r2SCAN+rVV10 gives ZrO$_2$:Ba (Pca2₁, 3.12% cation-site substitution, 1.56% of O sites vacant for charge balance) ((111) epitaxial film, 0% biaxial strain, alloy modeled by one Zr$_{31}$BaO$_{63}$ SQS) a mean BEC of Ba of 2.86 e, a mean BEC of Zr of 5.35 e and a mean BEC of O of -2.68 e. r2SCAN+rVV10 gives Ba-doped m-Hf$_{0.5}$Zr$_{0.5}$O$_2$ (P21/c), 3.12 cat% Ba, with 1.56% compensating O vacancies (ε$_{xx}$ = ε$_{yy}$ = +1% referred to the polar phase's (001) plane, this phase's own lowest-energy orientation, one SQS realization, Zr$_{16}$Hf$_{15}$BaO$_{63}$) a mean BEC of Ba of 2.87 e, a mean BEC of Hf of 5.17 e, a mean BEC of Zr of 5.23 e and a mean BEC of O of -2.60 e.